First-principles data

Formula & Space group & Method & Remark & Highest phonon wavenumber at q = 0 (without LO–TO splitting) [cm⁻¹] \\
\hline
CaZnGeS4 & I-4 & DFT-PBEsol & without LO-TO splitting & 397 \\